DFT results

According to r²SCAN, the hydrogen interstitial paired with a fluorine-on-oxygen substitution (H_i–F_O) in m-hafnium dioxide (charge -2, on the O site with 4 Hf at 2.14 to 2.25 Å) (remark: such values missed their lab check, which had only other elements; the frozen core may make Hf's shifts 10 to 20% too large) has an initial-state Hf 4f core-level binding energy shift relative to the pristine crystal for an atom 1.8 Å from the defect center of -0.45 eV, an initial-state Hf 4f core-level binding energy shift relative to the pristine crystal for an atom 1.9 Å from the defect center of -0.66 eV, an initial-state Hf 4f core-level binding energy shift relative to the pristine crystal for an atom 2.4 Å from the defect center of -1.21 eV, an initial-state Hf 4f core-level binding energy shift relative to the pristine crystal for an atom 2.5 Å from the defect center of -0.75 eV and an initial-state Hf 4f core-level binding energy shift relative to the pristine crystal for an atom 4.7 Å from the defect center of -0.58 eV.